Computed values

cubic LiNi3O4 (lithium nickel oxide) (space group Pm-3m, No. 221) was studied in r²SCAN+U, where its energy of formation equals -1.31 eV/atom.